Computed values

Ti substituting for Mn in AlB2-type MnB2 [P6/mmm] (1 in 8) was studied in PBE, where its DOS within ~0.4 eV of E_F equals 0.326 states/eV per atom, its spin polarization P close to the Fermi level equals -12.01 %, its total magnetic moment per cell equals 2.87 Bohr magnetons and its maximum spin magnetic moment on a single atom equals 2.340 Bohr magnetons.

The (001) surface of Mg3Zn2O5 [Immm] (7.5 Å film) was studied in r²SCAN, where its conduction band minimum below the vacuum level equals 2.8 eV.

the GaAlSb₂(112̄0) surface [R3m] (thickness t = 8.6 Å) was studied in PBE, where its theoretical band gap equals 0.6 eV.

Within PET-MAD-S 1.6 (machine-learned potential), Pd is found to have a Hill-averaged shear modulus G_H of 39.28 GPa, a Hill-averaged Young's modulus of 109.6 GPa, a second-order elastic constant C11 of 199.1 GPa, a second-order elastic constant C12 of 161.7 GPa and a second-order elastic constant C44 of 64.26 GPa. Experimentally, Pd (Fm-3m) has a shear modulus of 48.3 GPa, a Young's modulus of 124 GPa (fcc), a C11 of 222.13 GPa (single crystal, 293 K, ultrasonic), a C12 of 173.5 GPa (single crystal) and a C44 of 71.7 GPa (fcc, 298 K).